Task: estimate the PBE result for the (001) surface of GeTe (space group Pnma) (4.3 Å film).
Answer: surface energy 0.1 J/m2

Task: estimate the r²SCAN+D3(BJ)+SOC result for Sc substituting for Ta in TiNb2TaC4 (space group P2/m) (1 in 4).
Answer: D(E) averaged from about 0.4 eV below to about 0.4 eV above E_F 0.308 states/eV per atom

Task: estimate the rev-vdW-DF2 result for HfZrSe2Te2 (space group C2/m).
Answer: E_form -1.1 eV atom⁻¹

Task: estimate the PBEsol+D3(BJ) result for a sheet of AuBr (space group P42/ncm) (4 layers).
Answer: computed band gap E_g 1.6 eV

Task: estimate the LDA result for germanium replacing aluminum (Ge_Al) (next to 6 Al and 4 Pt) in Pt2CuAl6 (space group P-3m1) (4.17% Ge).
Answer: D(E) averaged from about 0.4 eV below to about 0.4 eV above E_F 0.329 states/eV per atom

Q: What does PBE+D3(BJ) give for SnPtS4 (space group P2/m)?
A: The a is 5.283 Å, the b-axis length is 3.630 Å, the length of lattice vector c is 6.252 Å, the mass per unit volume is 6.122 g/cc, the mean nearest-neighbor separation is 2.430 Å and the β angle of the conventional unit cell is 90.77 deg.

Task: estimate the r2SCAN result for the (100) surface of costibite (cobalt antimony sulfide) (7.2 Å film).
Answer: D(E) averaged from about 0.2 eV below to about 0.2 eV above E_F 0.603 states/eV per atom

Q: What does rev-vdW-DF2 give for a 2D slab of NbW3S4Se4 (space group Cm) (1 layer)?
A: The E_form is -0.7 eV atom⁻¹.

Task: estimate the r2SCAN result for a neutral Se vacancy in Cd4S3Se (space group Pmm2) (32-atom cell).
Answer: average outward relaxation of the first-neighbor shell around the defect -0.240 Å and displacement d_max of the most displaced host atom 0.727 Å

Task: estimate the PBE0@PBE result for ordered Ge0.5Si0.5O2 (space group C2).
Answer: computed largest spacing between adjacent energy levels near the Fermi level 6.790 eV and computed energy gap between occupied and unoccupied states 6.790 eV

Task: estimate the r2SCAN result for the (11-20) surface of SnSi3 (space group R3m) (10.2 Å film, hydrogen-capped).
Answer: computed E_g (direct) 1.208 eV

Task: estimate the HSE06+D3(BJ) result for a NaCl-type barium selenide(001) slab (6.6 Å film).
Answer: computed band gap E_g 2.9 eV
In experiments on bulk BaSe (NaCl type, Fm-3m), the band gap is 3.42 eV (single crystal, 2 K, indirect, X conduction band to Γ valence band).